Formula & Symmetry & Method & Result \\
\hline
Al2PtRhTi2 & P-6m2, no. 187 & DFT-r2SCAN & reflectance (450 nm) 56 %; reflectance (550 nm) 56 %; reflectance (633 nm) 59 %; reflectance (650 nm) 59 % \\
HfMo2Fe9 & R-3m & DFT-r2SCAN & volume 13.2 Å³/atom \\
RbSmC2O6 & C2/c, no. 15 & DFT-r2SCAN & elastic constant (C46) 1.6 GPa \\
In7Au3La & R-3c, no. 167 & DFT-r2SCAN & unscreened plasma energy of free electrons 3.44 eV; least unscreened plasma energy over polarisations 2.16 eV; lowest plasmon 11.08 eV; plasmonic quality −ε1/ε2 at 633 nm 0.40; sunlight absorbed by an opaque piece 31 %; daylight through a 10 nm film 15 % \\